Task: estimate the CCSD(T)//ωB97X-D3(BJ) result for the gas-phase dissociative electron attachment e⁻ + RhI2 → RhI⁻ + I (remark: not checked against measurements; a ground state's spin is unsure; spin-contaminated).
Answer: thermochemical threshold at 0 K 0.31 eV

Task: estimate the r2SCAN+rVV10 result for AlMe2(OiPr) adsorbed on hydroxylated monoclinic HfO2(-111), with 2.3 terminal OH and 2.3 bridging OH per nm² (adsorbed without dissociation, 0.76/nm²).
Answer: surface deformation energy 1.09 eV, energy cost of distorting the adsorbate from its free geometry to its adsorbed geometry 2.04 eV, E_int between the deformed adsorbate and surface -6.37 eV and nonlocal dispersion contribution to the adsorption energy -0.68 eV

Task: estimate the r2SCAN+rVV10//rev-vdW-DF2 result for CCCCC adsorbed on the Mo (321) facet (remark: the same calculation in rev-vdW-DF2 missed its lab check).
Answer: energy of formation from CH4(g) and H2(g) 5.99 eV

Task: estimate the PBE0-D3(BJ)//ωB97X-D3(BJ) result for the gas-phase dissociative ionization e⁻ + Ru(allyl)2(cod) → Ru(allyl)2⁺ + cod + 2 e⁻ (cod: 1,5-cyclooctadiene) (remark: not checked against measurements).
Answer: thermochemical threshold at 0 K 8.83 eV